DFT results

Q: What does PBE+D3(BJ) give for the point defect Ge(Al) in AlBNP (P3m1, trigonal) (substitution level 1/9)?
A: The calculated gap between filled and empty levels is 0.000 eV.

Task: estimate the DFT-HSE06 result for the neutral point defect V(Ga) in Al₂Ga₂SbPAs₂ (Fmm2, orthorhombic) (cell size N_atoms = 32).
Answer: calculated gap between filled and empty levels 0.000 eV

Q: What does DFT-HSE06 give for Sn substituting for As (next to 1 Al and 3 In) in InAlAs2 (R3m) (25% Sn)?
A: The calculated gap between filled and empty levels is 0.000 eV.

Q: What does DFT-PBE give for the neutral point defect V(Ge) (site 3 of 7) in Ge₇Si₃ (Cm, monoclinic) (cell size N_atoms = 30)?
A: The calculated gap between filled and empty levels is 0.000 eV.

Task: estimate the DFT-r2SCAN result for the point defect Bi(Te) (next to 1 Cd and 3 Hg) in HgCd₂STe₂ (P3m1, trigonal) (substitution level 1/8) (remark: doubtful: the moment doesn't fit the electron count, so bands are partly filled on this k-mesh).
Answer: calculated gap between filled and empty levels 0.000 eV

Task: estimate the DFT (LDA) result for a neutral C interstitial in rhombohedral Al4C3 (R-3m) (28-atom cell).
Answer: calculated gap between filled and empty levels 0.000 eV

Task: estimate the DFT-PBE result for the neutral point defect Oᵢ in SnPb₄S₄Te (Cm, monoclinic) (cell size N_atoms = 30).
Answer: calculated gap between filled and empty levels 0.037 eV

Q: What does DFT (LDA) give for the neutral point defect V(Sn) in Sn₂SSe (R3̄m, rhombohedral) (cell size N_atoms = 28)?
A: The calculated gap between filled and empty levels is 0.000 eV.

Task: estimate the DFT-r2SCAN result for the neutral point defect V(Si) in Si (cell size N_atoms = 54).
Answer: calculated gap between filled and empty levels 0.000 eV

Q: What does HSE06@PBE give for the neutral point defect Hᵢ in rock salt LiCl (cell size N_atoms = 32)?
A: The calculated gap between filled and empty levels is 3.087 eV, the net spin moment of the cell is 1 μB and the largest spin moment on one atom is 0.217 μB.

Task: estimate the DFT-PBEsol result for a neutral Li interstitial in NiAs2 (P-1) (30-atom cell).
Answer: calculated gap between filled and empty levels 0.000 eV

Q: What does r2SCAN+rVV10 give for GaSb?
A: The calculated gap between filled and empty levels is 0.085 eV.